First-principles data

a-Al2O3 with an OH site density of 7.2 sites/nm², reaction O-H* + Mo(PhEt)2 → O-Mo(PhEt)(PhEt·H)* (Mo(PhEt)2 = bis(ethylbenzene)molybdenum) at a full inhibitor layer of bis(dimethylamino)dimethylsilane (bound by SiMe2(NMe2)2 + H* → SiC4H12N* + C2H7N; 1.8 per nm²), A = 1.11 nm² per cell
functional: HSE06-D3(BJ)//r2SCAN+rVV10
remark: not checked against measurements; a spectator ligand has slipped on or left its metal; one patch of a glass that a learned potential made; the slab has a lower form
reaction energy from the separated reactants to the adsorbed products: 1.20 eV

the gas-phase dissociative electron attachment e⁻ + CrCp → Cr⁻ + Cp
functional: ωB97M-V//ωB97X-D3(BJ)
remark: not checked against measurements
thermochemical threshold at 0 K: 1.94 eV